Calculated properties

G0W0@r2SCAN, with spin-orbit coupling where it matters, at 300 K gives hexagonal TiZnO3 a density-of-states mass of the holes by G0W0 of 6.17 mₑ.

G0W0@r2SCAN, with spin-orbit coupling where it matters, at 300 K predicts that SiC (space group Pbca) (start: r²SCAN, carriers: holes) has a density-of-states mass of the holes by G0W0 of 1.57 mₑ.

G0W0@r2SCAN, with spin-orbit coupling where it matters, at 300 K gives InZnSbTe (space group R3m) (start: r²SCAN, carriers: holes) a density-of-states mass of the holes by G0W0 of 0.23 mₑ.

G0W0@r2SCAN, with spin-orbit coupling where it matters, at 300 K predicts that In2SrAsP (space group Pnma) has a density-of-states mass of the holes by G0W0 of 0.27 mₑ.

G0W0@r2SCAN, with spin-orbit coupling where it matters, at 300 K gives Zn4MgTe5 (space group P3m1) a density-of-states mass of the holes by G0W0 of 0.50 mₑ.